Calculated properties

At the RPBE//r2SCAN+rVV10 level, the reaction Hf* + 4 Cl* + 2 Hhfac(g) → Hf vacancy + HfCl2(hfac)2(g) + 2 HCl(g) at a top Hf atom (originally bonded to 4 O and 3 Cl) on Cl-terminated m-HfO2(-111) (9.2 Cl nm⁻²) (1.31 nm² supercell) (remark: r2SCAN+rVV10 missed its lab check on which materials etch; includes the strain of a crowded layer; may include a rearrangement of the surface) shows an overall reaction energy, normalized per atom removed of -2.46 eV.
At the scalar-relativistic r2SCAN level, an isolated neutral Be–K atom pair (lowest state identified, atoms colliding head-on, vs. initial relative kinetic energy) (remark: not checked against measurements) shows a minimum internuclear distance at a collision energy of 1000 eV of 0.2761 Å and a minimum internuclear distance at a collision energy of 3000 eV of 0.1518 Å.
According to transition-state theory on ωB97M-V//PBE0-D3(BJ), the gas-phase reaction Hf(NEt2)4 + HF → HfF(NEt2)3 + HNEt2 (remark: not checked against measurements; the reactants first form a complex; the barrier from the reactants' complex may be much higher) has a log10 of the reaction frequency per molecule (s⁻¹) in 100 Pa of co-reactant at 200 °C of 6.4, a log10 of the reaction frequency per molecule (s⁻¹) in 100 Pa of co-reactant at 300 °C of 5.6 and a log10 of the reaction frequency per molecule (s⁻¹) in 100 Pa of co-reactant at 400 °C of 5.1.
According to rev-vdW-DF2, CN on Si/Ti-terminated Ti5Si3(0001) (remark: the program warned about an electronic state) has a nearest surface Si distance from adsorbate C of 1.89 Å, a nearest surface Ti distance from adsorbate C of 2.10 Å, a nearest surface Ti distance from adsorbate N of 1.94 Å and an adsorbate C–N bond length of 1.31 Å.
At the DFT (PBEsol) level, polar Pca2₁ orthorhombic ZrO2 ((101) film, -2% epitaxial strain) (remark: not checked against measurements) shows a cell length a of 5.257 Å, a lattice constant b of 4.950 Å and a cell parameter c of 5.065 Å.
According to r2SCAN-D4//ωB97X-D3(BJ), the gas-phase dissociation ZrCl2(NMe2) → ZrCl2 + NMe2 (remark: not checked against measurements) has an energy required to break the bond at T = 0 K of 3.96 eV.
According to HSE06 on r2SCAN geometries, bulk SiGe (F-43m) in which In substitutes for 6.25% of the Si (N_In = 1.5×10²¹ cm⁻³) (ordered alloy, periodic dopants in charge state q = 0, undoped lattice parameters from r2SCAN, w/o SOC) (remark: not checked against measurements) has a dopant-induced VB edge shift (host-core reference) of 0.275 eV, an unfolded weight at the valence band edge Ev of 87 %, an In contribution to the valence band maximum of 7.5 %, a ΔEC on doping (host-core aligned) of 0.082 eV, a conduction-band-edge spectral weight after doping of 97 % and a fraction of the conduction band edge state on indium of 2.9 %.
According to LC-ωPBE-D3(BJ)/SMD//B3LYP-D4, the aqueous cleavage of the Si-O bond of Si(CH=CH2)(OH)2-OSiH3 (a cluster model of a low-k film or a silane's monolayer) by water (helped by H3PO4) (associative pathway, 3 additional explicit waters, etchant concentration 1 mol/L) (remark: this method missed its lab check) has a reactant-complex free energy at 25 °C, referenced to the free reactants of 11.1 kJ mol⁻¹, a first transition-state free energy referenced to the reactants at infinite separation (silicon–oxygen bond formation, 25 °C) of 71.8 kJ mol⁻¹, a free energy of intermediate 1 (adduct) at 25 °C with respect to the separated reactants of 63.4 kJ mol⁻¹, a relative free energy at 25 °C of the adduct formed as the second intermediate, with the sum of the isolated reactants set to zero of 82.1 kJ mol⁻¹, a G(TS3, Si-O breaking + H transfer) − G(separated reactants) at 25 °C of 84.6 kJ mol⁻¹ and a G(product complex) − G(separated reactants) at 25 °C of 42.6 kJ mol⁻¹.
At the r2SCAN with HSE06 band edges level, Cr on Ge's site in zinc-blende GeSi (space group F-43m) (remark: less sure for a partly filled d or f shell; this method missed its lab check) shows a trap level Et − Ev (−1/0) of 0.77 eV and a trap depth Ec − Et (−1/0) of 0.32 eV.
According to r2SCAN meta-GGA, the zinc-hydrogen pair (Zn_In–H_i) in bixbyite In2O3 (charge 0, C1 symmetry, local vibrational mode: the highest of 3, mainly a stretch of O-H) has a fraction of the mode's kinetic energy localized on the defect's H atom of 0.93, a squared amplitude of the normalised mass-weighted eigenvector on one O atom at a distance of 1.01 Å from the defect H of 0.07 and an angle between ⟨110⟩ and the displacement of the defect H atom of 10 deg.
According to r2SCAN meta-GGA, the recoil ejection of Al from the surface of uncovered Al(110) substrate (kick along the outward normal to the Al atom, which has 7 Al-Al bonds to the surface and is outermost, 0.90 nm² cell at 0 K) (remark: this method missed its lab check on differences between elements' cohesive energies) has a frozen-geometry removal energy E_rem of neutral Al of 3.84 eV.
According to transition-state theory on optB88-vdW//r2SCAN+rVV10, tricarbonyl(cycloheptatriene)molybdenum adsorbed on a full inhibitor layer of aniline (bound by aniline → C6H6N* + ½ H2; 2.0 per nm²), less one molecule per cell, on bare W(110) (1.48 nm² cell, gas at 10 Pa) (remark: not checked against measurements; the adsorbed molecule has taken so much charge that it has all but reacted; with estimated vibrations) has a log10 θeq of the intact molecule at 250 °C, neglecting reactions of 0.0.
At the transition-state theory with Eckart tunneling on PBE0-D3(BJ)//ωB97X-D3(BJ) level, the gas-phase reaction Si(CH3)3(OCH3) + Si(CH3)(OSiH3)3 → Si(CH3)4 + Si(OCH3)(OSiH3)3 (second reactant: a molecular model of a methyl; surface modeled: a low-k organosilicate) (remark: not checked against measurements) shows a log10 k at 100 °C (high-pressure limit, k in cm³ molecule⁻¹ s⁻¹) of -50.1, a log10 k at 200 °C (high-pressure limit, k in cm³ molecule⁻¹ s⁻¹) of -43.3, a log10 k at 300 °C (high-pressure limit, k in cm³ molecule⁻¹ s⁻¹) of -38.9 and a log10 k at 400 °C (high-pressure limit, k in cm³ molecule⁻¹ s⁻¹) of -35.7.
At the r2SCAN ΔSCF level, a silicon vacancy (V_Si) in β-Si3N4 (charge -4, atom: Si with 4 N at 1.58 to 1.81 Å, part of the defect) (remark: such values missed their lab check; the frozen core may make Si's shifts 10 to 20% too large) shows a Si 2p core-level shift relative to the perfect crystal of -2.90 eV, an initial-state contribution to the Si 2p core-level shift relative to the perfect crystal of -2.86 eV and a final-state term of the Si 2p CLS (referenced to the defect-free bulk) of -0.04 eV.
According to LAK with a full core hole on r2SCAN geometries, an O atom (of a hydroxyl; neighbours Ga at 1.90 Å (which has 4 O), Zn at 1.99 Å (4 O); H at 0.966 Å; 0.97 Å from the defect) at interstitial H (charge +1; as a hydroxyl; nearest metals Ga at 2.4 Å, Zn at 2.5 Å, Zn at 2.6 Å, Zn at 3.1 Å and Ga at 3.2 Å) in a-In–Ga–Zn–O with cation ratio In:Ga:Zn = 5:1:3 (convolved with a 1 eV broadening function, energies calibrated on the observed peak of ZnO) (remark: such values missed their lab check; a learned potential made the glass; includes a lasting rearrangement of the glass) has an oxygen K-edge XAS onset (0.25 Mb cross-section threshold) of 533.45 eV, a center of mass of the O K-edge XAS spectrum between 528 and 548 eV of 539.33 eV, an oxygen K-edge absorption peak energy (1st of 3 peaks) of 536.2 eV, an E_peak (O K-edge XAS, 2nd of 3 peaks) of 539.7 eV and an energy position of peak 3 of 3 in the O K-edge absorption spectrum of 546.1 eV.
According to HSE06 on r2SCAN geometries, heavily doped SiGe (F-43m) with 3.7% substitution of Ge by P ([P] = 8.7×10²⁰ cm⁻³) (ordered alloy, periodic dopants in charge state q = 0, undoped lattice parameters from r2SCAN, w/o SOC) (remark: not checked against measurements) has a rigid-band EF − E_CBM of the pure host at equal electron concentration of 0.269 eV and a N(EF) of the undoped host with rigid bands filled to the same electron concentration of 5.2e+21 per eV per cm³.
According to PBEsol ΔSCF on r2SCAN+rVV10 geometries, an O atom (in C2H5O; bonded to C, and to Si of the surface) of reacted Si(OEt)4 (split into C6H15O3Si (on Si) and C2H5O (on Si)) on adsorbate-free Si(100) with buckled Si-Si dimers in a p(2×2) arrangement (adsorbed at a surface density of 0.85 × 10¹⁴ per cm²) (remark: its lab check passed, but had no case like this; other products may be lower) has an O 1s binding energy (referenced to the vacuum level of the adsorbate-free surface, calibrated to one measured line) of 536.73 eV.
According to CCSD(T)//ωB97X-D3(BJ), the electron-induced heterolytic cleavage AlH(SiH3) → Al(SiH3)⁺ + H⁻ in the gas phase (remark: not checked against measurements) has a thermochemical threshold Eth(0 K) of 8.87 eV.
According to ωB97X-D3(BJ), gaseous TeCl(NHMe)⁺ (doublet, cation of: chloro(methylamido)tellurium) has a vibrational zero-point energy of 1.494 eV and a highest harmonic vibrational frequency of 3585 cm-1.
At the B2GP-PLYP-D3(BJ)//ωB97X-D3(BJ) level, gaseous TiS (name: titanium monosulfide) (remark: not checked against measurements) shows an electron affinity E(optimized neutral) − E(optimized anion) of 1.23 eV and a VDE of the anion of 1.30 eV.
At the r2SCAN-D4/SMD//B3LYP-D4 with no outer waters level, the aqueous conversion of [Ga(HP2O7)(OH)(H2O)3]⁻ (octahedral, singlet, ligand bound by 2 phosphoryl O, protonated at phosphoryl O) to [Ga(HP2O7)(OH)(H2O)2]⁻ (trigonal bipyramidal, singlet, ligand bound by 2 phosphoryl O, protonated at phosphoryl O) (balanced by liquid water; ligand, in any protonation state: pyrophosphate) (remark: not checked against measurements) shows a change in standard Gibbs free energy at 25 °C of 11.8 kJ mol⁻¹.
According to rev-vdW-DF2, Br in place of one Ti atom 4.7 Å below the Si-terminated C54-TiSi2(111) surface (axes a < b < c, Br relaxes off the site) (remark: the clean surface is partly reconstructed) has a height of the bromine atom over the uppermost atoms of the pristine surface of -5.03 Å, a Br displacement from the ideal lattice site of 0.86 Å, a minimum Br–Si interatomic distance of 2.35 Å, a minimum Br–Ti interatomic distance of 2.68 Å, a net Bader charge of Br of -0.73 e and a maximum displacement of the host atoms of 0.68 Å.
At the r2SCAN+rVV10 with HSE06 band edges level, a ruthenium interstitial (Ru_i) in In1 P1 (remark: a lower state may be missing; less sure for a partly filled d or f shell) shows a trap level Et − Ev (0/+1) of 0.83 eV and a trap depth Ec − Et (0/+1) of 0.59 eV.
According to optB88-vdW//rev-vdW-DF2, the reaction ZrBr4* → ZrBr3* + Br* on Si-terminated ZrSi2(021) (axes c < a < b) (remark: the same calculation in rev-vdW-DF2 missed its lab check) has an activation energy from the adsorbed reactant of 0.29 eV and a transition-state energy referenced to the vapour-phase reactant of -1.42 eV.
According to r2SCAN+rVV10//rev-vdW-DF2, the reaction Ru(C2H5)* + O* → Ru(C2H4)* + OH* on the Ru(10-11) surface (remark: the same calculation in rev-vdW-DF2 missed its lab check) has an E_act vs. separately adsorbed reactants of 0.98 eV.
At the PBE0-D3(BJ)//ωB97X-D3(BJ) level, the gas-phase dissociation GaH2Ph → GaH2 + Ph (remark: not checked against measurements) shows an energy required to break the bond at T = 0 K of 3.59 eV.
According to RPBE//rev-vdW-DF2, HCOO adsorbed on Rh(111) precovered with 1.9 (Cp) per nm² (1.57 nm² cell) (remark: the same calculation in rev-vdW-DF2 missed its lab check on clean surfaces) has a formation energy referenced to gas-phase H2O, CH4 and H2 of 1.98 eV.
At the ωB97M-V//r2SCAN+rVV10 level, the ligand transfer O* + NbF5 → O-NbF4* + F*, which hands F to a top Zn atom (originally bonded to 3 O) on bare wurtzite ZnO(10-10) (1.34 nm² cell) (remark: not checked against measurements; a higher saddle may lie on the way) shows a barrier height measured from the adsorbed state of 0.60 eV, a TS energy relative to separated reactants of -2.46 eV and an energy barrier for the back reaction of 0.26 eV.
According to detailed balance with unit sticking on rev-vdW-DF2, the Al(CH3)2Cl adsorbate on Mo(110) (remark: this method missed its lab check on binding energies; some starts fell apart, so it may be short-lived) has a log10 of the desorption rate constant in s⁻¹ at 200 °C of -2.8, a log10 of the desorption rate constant in s⁻¹ at 300 °C of 0.9 and a log10 of the desorption rate constant in s⁻¹ at 400 °C of 3.4.
According to r2SCAN+rVV10, AlN (wurtzite), Ca content 8.33% and Hf content 8.33% of cation sites ((0001) film, equibiaxial strain 0%, one SQS realization, cell contents Al40Ca4Hf4N48) has an effective CN of Al of 3.9, a mean Al bond length of 1.901 Å, an effective CN of Ca of 4.0, a mean Ca bond length of 2.249 Å, an effective CN of Hf of 4.1 and a mean Hf bond length of 2.051 Å.
According to B2GP-PLYP-D3(BJ)//ωB97X-D3(BJ), the gas-phase dissociative electron attachment e⁻ + GaMe(SiMe3) → Ga(SiMe3) + CH3⁻ (remark: not checked against measurements) has a thermochemical threshold Eth(0 K) of 1.83 eV.
According to ωB97M-V//ωB97X-D3(BJ), the abstraction MoOF4(g) + SiCl3(g) → MoOF3(g) + SiCl3F(g) (remark: this method missed its lab check on transition metals' reaction enthalpies) has a reaction enthalpy ΔHr (298 K) of -232.7 kJ mol⁻¹, a reaction free energy ΔG at 100 °C and 1 bar of -241.8 kJ mol⁻¹, a reaction free energy ΔG at 200 °C and 1 bar of -243.9 kJ mol⁻¹, a reaction free energy ΔG at 300 °C and 1 bar of -245.9 kJ mol⁻¹ and a reaction free energy ΔG at 400 °C and 1 bar of -247.8 kJ mol⁻¹.